a-SiO2 slab with 4.1 surface OH per nm², MoOF4 adsorbed on a full inhibitor layer of acetic acid (bound by AcOH + OH* → C2H3O2* + H2O; 3.4 per nm²), less one molecule per cell,, 1.45 nm² cell, gas at 10 Pa
functional: transition-state theory on optB88-vdW//r2SCAN+rVV10
remark: not checked against measurements; one patch of a glass that a learned potential made; the slab has a lower form; with estimated vibrations
log10 of the equilibrium fractional coverage by the intact molecule, ignoring reactions (400 °C): -6.2

a-Al2O3 slab with 7.2 surface OH per nm², dicarbonyl(methylcyclopentadienyl)(nitrosyl)molybdenum adsorbed on a full inhibitor layer of acetic acid (bound by AcOH + OH* → C2H3O2* + H2O; 5.4 per nm²), 1.11 nm² cell, gas at 10 Pa
functional: transition-state theory on optB88-vdW//r2SCAN+rVV10
remark: not checked against measurements; one patch of a glass that a learned potential made; the reference layer relaxed to a lower form; the slab has a lower form; with estimated vibrations
log10 of the equilibrium fractional coverage by the intact molecule, ignoring reactions (250 °C): -6.8